DFT results

| Formula | Symmetry | Case | Method | Remark | Result | measured |
|---|---|---|---|---|---|---|
| La₃CoAl₃Si₂ | P6̄2m, no. 189 | - | MS1 | - | density of states within about 0.2 eV of the Fermi level 0.347 states/eV per atom | - |
| MgAgInSn | P3m1, no. 156 | - | DFT-PBEsol | - | density of states within about 0.2 eV of the Fermi level 0.295 states/eV per atom; mean Fermi velocity 9.435 10⁵ m/s; shear modulus (Hill average) 18.01 GPa; Young's modulus (Hill average) 48.38 GPa; elastic constant C11 66.81 GPa; elastic constant C12 47.53 GPa | - |
| Ti₂VGe₆ | C222, no. 21 | - | PET-MAD-S 1.6 (machine-learned potential) | without LO-TO splitting | highest zone-center phonon frequency 292 cm⁻¹ | - |
| Zr₂AuAl₂ | P4/mbm, no. 127 | - | DFT (r2SCAN) | - | resistivity from phonons at 300 K (in the basal plane) 105.9 μΩ cm; resistivity from phonons at 300 K (along c) 28.21 μΩ cm; electron-phonon coupling constant λ 0.275; electrons' mean free path at 300 K 7.279 nm | - |
| RuCuAl4 | R-3m | - | DFT-PBEsol | without LO-TO splitting | highest zone-center phonon frequency 315 cm⁻¹ | - |
| Zr₂Pt₂GeSi | R3m, no. 160 | - | HLE17 | - | calculated band gap 1.0 eV | - |
| Heusler NbCo₂Al | Fm3̄m, no. 225 | biaxial ε_∥ = -0.8%, (001) plane | WC | - | net magnetic moment 0.5 μB per atom | unstrained NbCo2Al (L2_1, Fm-3m): saturation moment per atom 0.338 μB |
| TiV₂SiC₄ | Pmm2, no. 25 | - | r2SCAN+rVV10 | - | density of states within about 0.4 eV of the Fermi level 0.434 states/eV per atom; energy of mixing from TiSi3C4 and TiV3C4 in the Pmm2 structure 78.48 meV/atom | - |
| 1T-VTe2 | P-3m1 | - | DFT (LDA) | - | net magnetic moment 0.3 μB per atom | - |
| hexagonal perovskite BaNiO₃ | - | biaxial ε_∥ = -0.75%, (101̄0) plane | DFT (r2SCAN) | - | lattice constant c 4.743 Å; density 6.200 g/cm³; mean distance to the nearest neighbour 2.053 Å; shortest distance from Ba to its first shell of neighbours 2.811 Å; longest distance from Ba to its first shell of neighbours 3.000 Å; strain normal to the (10-10) plane 0.458 % | unstrained BaNiO3 (2H-BaNiO3 type, P63/mmc): a = 5.629, c = 4.811 Å |
| SnSi₆C | P4̄2m, no. 111 | biaxial ε_∥ = -1.2%, (001) plane | MACE-MPA-0 (machine-learned potential) | - | energy relative to the unstrained cell 1.637 meV/atom; mean in-plane stress, positive in tension -1.153 GPa | - |
| CdZn₄STe₄ | I4̄, no. 82 | - | DFT-PBEsol | - | bulk modulus 52 GPa | - |
| In₃NPAs | P3m1, no. 156 | - | SevenNet-0 (machine-learned potential) | - | bulk modulus 60 GPa | - |
| Au₃Ag₂ | C2/m, no. 12 | under 8 GPa | DFT (r2SCAN) | - | volume 17 Å³ per atom | - |
| Cs₂H₄AsP | Imm2, no. 44 | - | hybrid DFT (HSE06) | - | calculated band gap 2.5 eV | - |
| GdRbS2 | R-3m | - | TASK | - | net magnetic moment 1.8 μB per atom | - |